Simulation summary

formula; space group; functional; calculated band gap [eV]
Ge2Zn3O5; Cm; GW (G0W0 from HSE06); 3.91